Compound & Symmetry & System & Method & Result \\
\hline
TiV2 & Fd-3m & +1.5% uniaxial strain along [111] & rev-vdW-DF2 & computed E_g 0.0 eV \\
Al2 O6 Sr1 Zr1 & P-3m1 & - & PBE & theoretical density 4.408 g/cc; mean nearest-neighbour distance 1.938 Å; length of lattice vector a 3.517 Å; lattice parameter c 11.56 Å; average nearest-neighbor distance at the 8-coordinate Zr site 2.208 Å \\